Calculated properties

Cu substituting for Al at the coincidence interface of RuAl(110) with O-terminated α-quartz SiO2(0001), substituting on the most open Al site, one solute atom per 1.26 nm², matched at 10:6 surface cells, rotated by 0°, SiO2 strained by 1.1% and -1% | r²SCAN (remark: not checked against measurements; an idealized interface, with no sites tried inside the SiO2; the partner has distorted; may not be fully relaxed; the host has moments that may be an artifact; the interface was relaxed in a higher electronic state) | segregation energy from substitutional solution in the RuAl bulk (negative when the solute is bound): -0.09 eV